Relaxed structures from a DFT study of a Ga vacancy near the interface of SiO2 on the polar faces of GaN

They can include metastable forms and reference structures, such as a clean host or a free molecule. Learned potentials proposed many of the starting structures, and made any amorphous part.

A periodic cell (Ga157H12N150O146Si66, charge +3), relaxed in HSE06:
531
Lattice="11.0371 11.4701 0 -11.9201 11.4701 0 0.483 -0.349 25.1699" pbc="T T T"
N 2.267 8.876 0.32
N -9.164 8.881 0.435
N -3.023 7.238 0.505
N -3.465 18.736 0.484
Ga 4.084 9.454 0.629
N -6.876 11.152 0.61
N -2.112 4.201 0.681
N 0.102 6.516 0.695
N -6.061 8.038 0.688
N 5.421 8.042 0.689
N -2.536 15.709 0.723
N 5.799 16.351 0.731
N 2.794 17.226 0.71
N -0.31 17.984 0.725
N 1.02 3.506 0.844
N 3.251 5.808 0.76
N -0.773 9.594 0.831
N -3.753 10.401 0.847
N 7.702 10.428 0.798
N 1.459 11.94 0.84
N -5.7 16.453 0.833
N -1.205 21.068 0.838
N -1.159 1.218 0.906
N -10.016 11.967 0.855
N -1.597 12.707 0.898
N 6.723 13.38 0.89
N -4.727 13.46 0.912
N 0.577 14.967 0.856
N -7.796 14.235 0.975
N 3.652 14.166 0.957
Ga -3.476 5.456 1.244
Ga 1.86 7.09 1.213
Ga -1.246 7.766 1.243
Ga -7.396 9.382 1.214
Ga -0.368 4.76 1.332
Ga -4.284 8.591 1.318
Ga -10.435 10.12 1.318
Ga 1.026 10.111 1.279
Ga -3.901 16.968 1.276
Ga 1.454 18.565 1.262
Ga -1.649 19.24 1.268
Ga -2.513 2.449 1.416
Ga 2.772 4.03 1.42
Ga 7.219 8.608 1.379
Ga -5.16 11.633 1.382
Ga -8.189 12.388 1.357
Ga -2.937 13.949 1.436
Ga 2.333 15.496 1.427
Ga -0.784 16.249 1.371
Ga 4.564 17.698 1.362
Ga 0.573 1.732 1.495
Ga 4.995 6.328 1.462
Ga -2.026 10.941 1.482
Ga 9.461 10.921 1.5
N 4.504 10.983 1.537
Ga 6.336 11.595 1.486
Ga 3.206 12.391 1.509
Ga 0.126 13.205 1.492
Ga 5.422 14.666 1.525
Ga -6.04 14.719 1.554
N -3.415 5.527 3.239
N 1.886 7.062 3.223
N -1.233 7.808 3.237
N 7.315 8.607 3.235
N -7.377 9.349 3.217
N 1.476 18.549 3.245
N -0.327 4.743 3.296
N -6.481 6.285 3.304
N -4.287 8.575 3.271
N -10.437 10.1 3.279
N 1.049 10.102 3.259
N -5.168 11.638 3.343
N -8.231 12.396 3.337
N -0.765 16.218 3.326
N -3.859 17.012 3.273
N -1.626 19.258 3.253
N 0.599 1.707 3.413
N -2.5 2.486 3.37
N 2.775 4.005 3.358
N -2.064 10.89 3.407
N 9.454 10.889 3.419
N 6.442 11.678 3.424
N 0.136 13.171 3.415
N -2.971 13.949 3.39
N 5.43 14.688 3.44
N 2.324 15.499 3.361
N 4.966 6.458 3.548
N 3.166 12.487 3.453
N -6.059 14.739 3.465
Ga 4.637 11.354 3.842
Ga 0.054 6.518 3.9
Ga -2.992 7.29 3.931
Ga -6.062 8.079 3.918
Ga -9.117 8.844 3.929
Ga -0.792 9.575 3.943
Ga 2.784 17.286 3.946
Ga -0.295 18.015 3.901
Ga -3.416 18.801 3.903
Ga -1.159 21.033 3.933
Ga -1.175 1.202 4.013
Ga 0.992 3.486 3.992
Ga -2.103 4.276 3.954
Ga -5.157 5.034 3.975
Ga 3.112 5.75 4.004
Ga 7.679 10.289 3.967
Ga -3.853 10.352 3.966
Ga -6.929 11.105 3.96
Ga -9.998 11.869 3.964
Ga 1.435 11.893 4.022
Ga -1.64 12.683 4.027
Ga -4.727 13.409 4.013
Ga 6.807 13.461 4.044
Ga -7.829 14.168 4.018
Ga 0.564 14.972 3.997
Ga -2.533 15.747 3.969
Ga 2.032 8.731 4.052
Ga 3.637 14.263 4.055
Ga -5.546 16.506 4.052
N 4.853 7.697 4.199
N 5.035 7.768 5.443
N 4.558 11.07 5.8
N 0.981 3.464 5.919
N -2.109 4.259 5.904
N -5.167 5.017 5.92
N 3.172 5.72 5.917
N 0.117 6.529 5.864
N -2.974 7.289 5.891
N -6.048 8.061 5.889
N -9.119 8.838 5.891
N 2.298 8.82 5.904
N -0.737 9.567 5.888
N -3.84 10.332 5.918
N 7.655 10.329 5.933
N -6.928 11.098 5.922
N -10.023 11.861 5.917
N 1.44 11.851 5.947
N -4.735 13.384 5.945
N 0.569 14.938 5.926
N -2.537 15.725 5.919
N 2.8 17.243 5.892
N -0.288 17.989 5.876
N -3.392 18.734 5.898
N -1.163 21.034 5.897
N -1.19 1.186 5.962
N -1.629 12.646 5.97
N 6.739 13.408 5.966
N -7.842 14.166 5.962
N 3.648 14.187 5.984
N -5.579 16.435 5.969
Ga -0.342 4.73 6.539
Ga -1.223 7.801 6.542
Ga 4.07 9.342 6.46
Ga -2.074 10.836 6.55
Ga 9.467 10.858 6.549
Ga 6.326 11.61 6.544
Ga 3.209 12.376 6.531
Ga -2.975 13.931 6.546
Ga -0.757 16.205 6.539
Ga 1.487 18.519 6.511
Ga -1.583 19.257 6.537
Ga 0.597 1.673 6.572
Ga -2.53 2.472 6.554
Ga 2.72 3.942 6.585
Ga -3.424 5.523 6.595
Ga 4.951 6.101 6.583
Ga -6.486 6.286 6.574
Ga 1.872 7.003 6.551
Ga -4.292 8.558 6.57
Ga -7.359 9.319 6.575
Ga -10.447 10.088 6.579
Ga 0.968 10.112 6.62
Ga -5.161 11.598 6.572
Ga -8.266 12.356 6.563
Ga 0.147 13.166 6.587
Ga -6.052 14.644 6.581
Ga 5.428 14.715 6.579
Ga 2.31 15.487 6.577
Ga -3.836 16.971 6.629
Ga 7.526 8.627 6.683
N 1.924 7.038 8.445
N 4.151 9.29 8.42
N 1.493 18.517 8.435
N 0.611 1.668 8.523
N 2.715 3.999 8.508
N -0.336 4.714 8.474
N 4.991 6.266 8.501
N -1.213 7.799 8.486
N -4.277 8.559 8.531
N 7.212 8.551 8.54
N -7.346 9.316 8.545
N -2.036 10.809 8.492
N 9.441 10.809 8.493
N -5.151 11.608 8.524
N 6.323 11.603 8.493
N -8.275 12.367 8.509
N 3.214 12.357 8.475
N 0.172 13.141 8.531
N -2.994 13.923 8.468
N 8.486 13.925 8.472
N -6.075 14.692 8.515
N 5.41 14.705 8.511
N 2.279 15.482 8.506
N -0.773 16.184 8.478
N 4.553 17.745 8.533
N -1.653 19.268 8.488
N -3.442 5.511 8.554
N 1.02 10.088 8.561
N -3.879 16.977 8.575
N 0.578 21.562 8.552
Ga 0.144 6.517 9.019
Ga -1.647 12.641 9.024
Ga 9.835 12.647 9.026
Ga -0.27 17.986 9.012
Ga -2.108 4.224 9.14
Ga 2.349 8.793 9.12
Ga -6.927 11.129 9.132
Ga 4.553 11.118 9.094
Ga -4.748 13.41 9.144
Ga 6.724 13.421 9.128
Ga -7.869 14.185 9.079
Ga 3.614 14.195 9.055
Ga -2.533 15.68 9.146
Ga 1.901 20.267 9.148
Ga 0.969 3.454 9.206
Ga 3.208 5.758 9.184
Ga -2.968 7.286 9.204
Ga -6.014 8.028 9.21
Ga 5.457 8.017 9.182
Ga -0.736 9.539 9.224
Ga -3.8 10.34 9.171
Ga 7.683 10.37 9.184
Ga -10.008 11.863 9.239
Ga 1.475 11.872 9.233
Ga 0.54 14.931 9.206
Ga 2.781 17.246 9.185
Ga -3.378 18.73 9.237
Ga -1.161 21.011 9.221
Ga -5.645 16.441 9.255
Ga 5.826 16.462 9.251
N 0.222 6.518 10.875
N -1.682 12.65 10.893
N 9.796 12.65 10.895
N 3.547 14.22 10.932
N -0.218 17.987 10.872
N -7.932 14.225 10.954
N -2.121 4.204 11.072
N 3.233 5.762 11.092
N 2.395 8.801 11.057
N -3.73 10.367 11.113
N 7.744 10.367 11.114
N -6.941 11.149 11.107
N 4.538 11.138 11.066
N -4.791 13.425 11.083
N 6.682 13.418 11.069
N -2.558 15.673 11.076
N 2.789 17.234 11.102
N 1.938 20.27 11.091
N 0.895 3.428 11.217
N -2.966 7.269 11.174
N -5.991 8.05 11.223
N 5.487 8.048 11.185
N -0.685 9.481 11.245
N 0.458 14.895 11.218
N -3.405 18.739 11.188
N -9.988 11.875 11.289
N 1.496 11.874 11.273
N -5.702 16.424 11.251
N 5.776 16.424 11.255
N -1.127 20.951 11.25
Ga -7.345 9.339 11.48
Ga 4.139 9.34 11.477
Ga -0.377 4.842 11.623
Ga -0.811 16.311 11.619
Ga 0.436 1.567 11.712
Ga -1.132 7.59 11.687
Ga -1.937 10.907 11.684
Ga 9.546 10.905 11.687
Ga -5.116 11.626 11.702
Ga 6.355 11.629 11.696
Ga 3.314 12.515 11.728
Ga -0.006 13.037 11.714
Ga -2.993 13.88 11.67
Ga 8.479 13.882 11.662
Ga -6.2 14.581 11.733
Ga 5.276 14.587 11.717
Ga -1.561 19.059 11.694
Ga 2.717 3.994 11.793
Ga -3.46 5.45 11.775
Ga 1.9 7.001 11.77
Ga -8.166 12.514 11.75
Ga 2.282 15.465 11.788
Ga -3.897 16.911 11.782
Ga 1.459 18.468 11.786
Ga -4.207 8.619 11.886
Ga 7.271 8.618 11.884
Ga 1.102 10.03 11.899
Ga 0.661 21.499 11.927
Ga 4.913 6.262 11.959
Ga 4.472 17.738 11.969
O -0.856 6.049 13.063
O -1.301 17.517 13.059
O -0.947 11.808 13.176
O 10.501 11.793 13.183
O -7.041 13.517 13.203
O 4.431 13.512 13.189
H 2.733 3.951 13.32
H 1.692 6.951 13.283
H 2.309 15.395 13.315
H 1.225 18.404 13.296
O -5.273 11.308 13.437
O 6.154 11.266 13.42
O 8.476 13.443 13.416
O -2.968 13.456 13.426
O -3.294 5.308 13.559
O 1.486 9.735 13.63
O -3.736 16.771 13.565
O -4.077 8.945 13.672
O 7.372 8.931 13.673
O -10.003 9.762 13.667
O 4.779 6.392 13.774
O 4.333 17.852 13.786
Si 9.359 12.39 14.248
Si -1.879 5.576 14.255
Si -2.088 12.396 14.251
Si -2.318 17.041 14.255
Si 7.039 10.348 14.397
Si -4.403 10.361 14.396
O -2.97 11.114 14.722
O 8.464 11.115 14.721
Si -6.973 13.885 14.813
Si 4.499 13.888 14.799
O 3.14 8.055 14.931
Si 2.366 9.471 14.938
O -5.877 15.098 14.888
O 5.605 15.09 14.874
O 2.69 19.525 14.932
O -1.341 4.238 14.956
Si -9.095 9.485 14.954
O -7.918 10.613 14.958
O 3.523 10.618 14.958
O -1.776 15.71 14.96
Si 3.918 6.654 15.12
Si 3.474 18.128 15.128
O 2.813 5.46 15.306
O -1.866 6.812 15.295
O -8.431 14.363 15.315
O 3.05 14.369 15.32
O 2.37 16.934 15.326
O -2.306 18.282 15.289
O -0.918 1.67 15.456
O -1.336 13.142 15.466
O 0.966 3.484 15.685
O -5.366 10.247 15.705
O 6.076 10.241 15.71
O -6.504 12.658 15.734
O 4.966 12.656 15.717
O 0.53 14.962 15.692
Si -0.601 3.191 15.933
Si 2.479 4.002 15.922
Si -1.034 14.666 15.941
Si 2.041 15.476 15.938
O -4.113 5.806 16.038
Si -6.738 11.069 15.976
Si 4.707 11.075 15.968
O -4.557 17.288 16.043
Si -5.153 15.763 16.18
Si 6.32 15.757 16.171
O 1.48 9.554 16.27
O 1.09 21.06 16.307
Si -3.414 18.393 16.447
O -6.7 6.761 16.535
O 4.778 6.753 16.531
Si -2.978 6.917 16.452
O -3.33 8.489 16.667
O 8.175 8.502 16.66
O -4.027 14.746 16.716
O 7.438 14.732 16.714
O -1.032 9.845 16.834
O -1.427 21.316 16.836
O -6.303 15.891 17.317
O 5.164 15.889 17.301
O -1.15 3.325 17.468
O 2.624 4.091 17.505
Si -2.502 9.626 17.485
Si 0.44 9.57 17.473
Si 9.021 9.63 17.471
O -7.241 10.802 17.488
O 4.18 10.834 17.479
O -1.583 14.807 17.474
O 2.175 15.553 17.524
Si 0.043 21.06 17.503
O -3.404 10.952 17.686
O 8.114 10.956 17.672
Si 5.257 5.912 17.856
O -2.383 6.445 17.878
Si 4.814 17.381 17.852
O -2.822 17.928 17.877
Si -2.675 3.178 18.05
Si -3.109 14.653 18.055
O 0.488 8.149 18.271
O 0.094 19.637 18.295
O -10.617 10.8 18.53
O 0.854 10.78 18.49
O -4.894 6.398 18.689
O 6.583 6.41 18.7
O -3.352 13.27 18.832
O 8.115 13.263 18.835
Si 2.729 4.848 18.905
O 4.042 5.806 18.913
Si 2.294 16.319 18.92
O 3.607 17.269 18.914
O -2.13 9.176 19.002
O 9.382 9.196 18.998
Si -7.058 11.294 19.017
Si 4.408 11.285 19.012
Si -3.933 11.774 18.995
Si 7.549 11.764 18.965
O -3.136 4.333 19.097
Si -3.366 5.939 19.065
O 5.961 11.699 19.112
O -3.57 15.815 19.101
Si -3.801 17.419 19.064
O 1.433 5.779 19.171
O -5.52 11.747 19.161
O 1.004 17.255 19.201
O -7.945 12.629 19.274
O 3.543 12.61 19.364
Si 0.941 7.267 19.55
Si 0.552 18.76 19.579
O 2.874 3.648 19.957
O 4.016 9.995 19.967
O -7.485 10.06 20.006
Si 0.698 11.331 20.005
O 2.46 15.117 19.975
Si -10.753 11.325 20.06
O 2.211 8.021 20.218
O 1.136 12.873 20.222
O 1.831 19.488 20.242
O 1.645 1.379 20.311
Si -2.079 10.082 20.346
Si 9.421 10.106 20.336
O 8.086 11.029 20.335
O -3.357 11.058 20.338
Si -8.804 13.564 20.285
Si 2.615 13.558 20.307
O -2.91 6.59 20.465
O -0.816 11.08 20.471
O 10.655 11.129 20.48
O -3.335 18.085 20.458
O -0.282 7.102 20.618
O -0.696 18.621 20.632
Si -8.631 9.364 20.927
Si 2.809 9.363 20.862
O -9.854 10.416 21.041
O 1.662 10.481 20.989
Si -1.734 7.344 21.277
Si -2.156 18.844 21.266
O -2.015 8.93 21.462
O -2.476 20.427 21.459
O -7.958 13.677 21.662
O 3.318 13.62 21.774
O 4.995 11.664 21.89
O -6.554 11.542 22.345
O 3.205 8.972 22.415
O -8.237 8.942 22.458
Si 4.374 12.909 22.738
O -1.823 6.759 22.82
Ga 5.985 10.59 22.809
Si -7.082 12.975 22.799
O -2.259 18.281 22.812
O 1.073 7.631 23.419
O -5.736 8.984 23.426
O 4.938 4.517 23.544
O -0.423 4.57 23.529
O 5.561 13.662 23.529
O 4.478 15.93 23.504
O 0.684 19.154 23.529
O -1.698 2.203 23.628
O -3.137 4.356 23.599
O 2.347 5.098 23.63
O 6.978 6.642 23.558
O 7.429 11.193 23.585
O -5.876 13.746 23.581
O -2.092 13.759 23.634
O -0.877 16.136 23.554
O 1.896 16.536 23.567
O 1.148 1.218 23.749
O -4.479 6.598 23.66
Si 2.193 8.717 23.682
O -3.57 15.935 23.712
O 4.321 6.952 23.766
O -3.126 8.69 23.835
O 8.206 8.676 23.783
O 5.501 9.157 23.816
O 1.522 10.19 23.849
Ga -5.861 10.725 23.778
O -1.549 10.716 23.842
O -4.123 11.271 23.825
O 0.777 12.706 23.763
O 3.863 18.385 23.793
Si 1.86 20.2 23.776
Ga 0.731 5.897 23.891
Si -2.939 7.107 23.933
O -9.809 10.233 23.881
O 9.958 10.638 23.855
O 3.432 12.146 23.89
Ga 6.151 15.447 23.942
Ga 0.342 17.405 23.93
Si -3.378 18.563 23.927
Si -1.702 3.751 24.023
O -8.201 12.541 23.96
Ga -5.319 15.483 23.994
Ga -0.585 0.897 24.103
Si 3.804 5.433 24.117
Si -5.727 7.578 24.087
Si 5.771 7.564 24.104
Ga -1.004 12.42 24.087
Si -2.118 15.292 24.074
Si 3.35 16.866 24.082
Si -3.015 10.225 24.247
Si 8.487 10.18 24.237
Si 1.913 11.707 24.243
Si -9.579 11.777 24.266
H 1.515 3.086 24.993
H -0.356 9.378 24.988
H 7.163 13.002 25.037
H 1.068 14.566 25.004
H -0.765 20.834 24.992
H -4.282 13.07 25.058
H 4.23 13.79 25.113
H -7.224 13.887 25.13
